First-principles data

crystal  symmetry  system  theory  remark  result
Al3Sc  Pm-3m  L12 structure, equal triaxial tension  r²SCAN  past the first instability in r2SCAN  d_min(Al–Al) at peak stress (neighbor pairs of the unstrained lattice) 3.29 angstrom; longest Al–Al bond length at peak stress (bonds as defined in the unstrained crystal) 3.29 angstrom; min. Al-Sc distance at max. stress (neighbors defined at zero strain) 3.29 angstrom; maximum Al–Sc bond length at peak stress (bonds as defined in the unstrained crystal) 3.29 angstrom
PtAl2  Fm-3m  fluorite structure, hydrostatically compressed to 4 GPa then sheared on (001) along [110], all other stresses relaxed, zero strain and stress at the pressurized state  r²SCAN  past the first instability in r2SCAN  d_min(Al–Al) at peak stress (neighbor pairs of the unstrained lattice) 2.66 angstrom; longest Al–Al bond length at peak stress (bonds as defined in the unstrained crystal) 3.61 angstrom; min. Pt-Al distance at max. stress (neighbors defined at zero strain) 2.47 angstrom; maximum Pt–Al bond length at peak stress (bonds as defined in the unstrained crystal) 2.76 angstrom